chalcopyrite-type BeSiP2 was studied in DFT-r2SCAN, where its lattice thermal conductivity in its best direction at 300 K by the Boltzmann equation in r2SCAN equals 131.07 W/(m K).

Within r²SCAN+rVV10, Cu2BeSnSe4 in I-4 is found to have a lattice thermal conductivity in its best direction at 300 K by the Boltzmann equation in r2SCAN of 6.56 W/(m K).

Within DFT-r2SCAN, monoclinic Mg3SeS2 in #9 is found to have a lattice thermal conductivity in its best direction at 300 K by the Boltzmann equation in r2SCAN of 14.75 W/(m K) and a rise in the lattice thermal conductivity in r2SCAN at 300 K with one isotope of each element of 4.8 %.

Within DFT-r2SCAN, alumotantite (AlTaO4) is found to have a lattice thermal conductivity in its best direction at 300 K by the Boltzmann equation in r2SCAN of 14.09 W/(m K).

orthorhombic BaZn2O3 in #71 was studied in DFT-r2SCAN, where its lattice thermal conductivity in its best direction at 300 K by the Boltzmann equation in r2SCAN equals 4.32 W/(m K).

Within DFT-r2SCAN, monoclinic Ag2ZnGeTeS3 in #8 is found to have a lattice thermal conductivity in its best direction at 300 K by the Boltzmann equation in r2SCAN of 1.35 W/(m K).

Within DFT-r2SCAN, orthorhombic SrO3 in #41 is found to have a lattice thermal conductivity in its best direction at 300 K by the Boltzmann equation in r2SCAN of 2.64 W/(m K).

Within DFT-r2SCAN, triclinic Cu2ZnSiTe2Se2 in #1 (temperature: 300) is found to have a lattice thermal conductivity in its best direction at 300 K by the Boltzmann equation in r2SCAN of 5.73 W/(m K), a mean lattice thermal conductivity with one isotope of each element at 300 K by the Boltzmann equation in r2SCAN of 5.57 W/(m K), a share of the heat-carrying phonons' scattering that is by four-phonon collisions at 300 K by the Boltzmann equation in r2SCAN of 11.2 %, a free path beyond which half of the heat is carried at 300 K by the Boltzmann equation in r2SCAN of 120.1 nm, a lattice thermal conductivity along a at 300 K by the Boltzmann equation in r2SCAN of 5.55 W/(m K) and a lattice thermal conductivity along b at 300 K by the Boltzmann equation in r2SCAN of 5.55 W/(m K).

orthorhombic In4AsP3 in #38 was studied in DFT-r2SCAN, where its lattice thermal conductivity in its best direction at 300 K by the Boltzmann equation in r2SCAN equals 37.71 W/(m K).

monoclinic La2O2(O2) in #12 (temperature: 300, grain: 20) was studied in DFT-r2SCAN, where its lattice thermal conductivity in its best direction at 300 K by the Boltzmann equation in r2SCAN equals 9.75 W/(m K), its mean lattice thermal conductivity with one isotope of each element at 300 K by the Boltzmann equation in r2SCAN equals 8.57 W/(m K), its share of the heat-carrying phonons' scattering that is by four-phonon collisions at 300 K by the Boltzmann equation in r2SCAN equals 5.0 %, its free path beyond which half of the heat is carried at 300 K by the Boltzmann equation in r2SCAN equals 29.3 nm, its lattice thermal conductivity along a at 300 K by the Boltzmann equation in r2SCAN equals 9.45 W/(m K) and its lattice thermal conductivity along b at 300 K by the Boltzmann equation in r2SCAN equals 9.37 W/(m K).

Within DFT-r2SCAN, rhombohedral ZnInGaO4 in #160 is found to have a lattice thermal conductivity in its best direction at 300 K by the Boltzmann equation in r2SCAN of 25.26 W/(m K) and a rise in the lattice thermal conductivity in r2SCAN at 300 K with one isotope of each element of 2.17 %.

Ca4HfZrO8 in Pbam (temperature: 300) was studied in DFT-r2SCAN, where its lattice thermal conductivity in its best direction at 300 K by the Boltzmann equation in r2SCAN equals 10.15 W/(m K), its mean lattice thermal conductivity with one isotope of each element at 300 K by the Boltzmann equation in r2SCAN equals 7.12 W/(m K), its share of the heat-carrying phonons' scattering that is by four-phonon collisions at 300 K by the Boltzmann equation in r2SCAN equals 4.7 %, its free path beyond which half of the heat is carried at 300 K by the Boltzmann equation in r2SCAN equals 37.6 nm, its lattice thermal conductivity along a at 300 K by the Boltzmann equation in r2SCAN equals 5.44 W/(m K) and its lattice thermal conductivity along b at 300 K by the Boltzmann equation in r2SCAN equals 5.51 W/(m K).

Within DFT-r2SCAN, rhombohedral TlLaSe2 in #166 is found to have a lattice thermal conductivity in its best direction at 300 K by the Boltzmann equation in r2SCAN of 1.26 W/(m K).

tetragonal Ga2SiTe in #122 was studied in DFT-r2SCAN, where its lattice thermal conductivity in its best direction at 300 K by the Boltzmann equation in r2SCAN equals 12.24 W/(m K).

tetragonal LuPaO4 in #123 was studied in DFT-r2SCAN, where its lattice thermal conductivity in its best direction at 300 K by the Boltzmann equation in r2SCAN equals 10.91 W/(m K).

Within r²SCAN+rVV10, tetragonal CuInTe2 in #122 is found to have a lattice thermal conductivity in its best direction at 300 K by the Boltzmann equation in r2SCAN of 8.18 W/(m K).

triclinic NaPr3Ge4O13 in #2 was studied in DFT-r2SCAN, where its lattice thermal conductivity in its best direction at 300 K by the Boltzmann equation in r2SCAN equals 2.07 W/(m K).

Within r²SCAN+rVV10, SbSiTe3 in R-3 is found to have a lattice thermal conductivity in its best direction at 300 K by the Boltzmann equation in r2SCAN of 2.64 W/(m K).

Within r²SCAN+rVV10, wurtzite CdSe is found to have a lattice thermal conductivity in its best direction at 300 K by the Boltzmann equation in r2SCAN of 5.60 W/(m K).

half-Heusler TiPtSn in #216 was studied in DFT-r2SCAN, where its lattice thermal conductivity in its best direction at 300 K by the Boltzmann equation in r2SCAN equals 18.55 W/(m K).

orthorhombic perovskite CaZrO3 was studied in DFT-r2SCAN, where its lattice thermal conductivity in its best direction at 300 K by the Boltzmann equation in r2SCAN equals 4.58 W/(m K).

Within DFT-r2SCAN, tetragonal LiCuIn2Te4 in #82 is found to have a lattice thermal conductivity in its best direction at 300 K by the Boltzmann equation in r2SCAN of 6.04 W/(m K).

rhombohedral Cd2In2O5 in #160 was studied in DFT-r2SCAN, where its lattice thermal conductivity in its best direction at 300 K by the Boltzmann equation in r2SCAN equals 6.39 W/(m K).

Within DFT-r2SCAN, chalcopyrite AgInSe2 in I-42d (temperature: 300) is found to have a lattice thermal conductivity in its best direction at 300 K by the Boltzmann equation in r2SCAN of 0.84 W/(m K), a mean lattice thermal conductivity with one isotope of each element at 300 K by the Boltzmann equation in r2SCAN of 0.83 W/(m K), a share of the heat-carrying phonons' scattering that is by four-phonon collisions at 300 K by the Boltzmann equation in r2SCAN of 40.4 %, a free path beyond which half of the heat is carried at 300 K by the Boltzmann equation in r2SCAN of 23.8 nm, a lattice thermal conductivity along a at 300 K by the Boltzmann equation in r2SCAN of 0.82 W/(m K) and a lattice thermal conductivity along b at 300 K by the Boltzmann equation in r2SCAN of 0.82 W/(m K). Experiment gives it a thermal conductivity of 3 W/(m K) (298 K).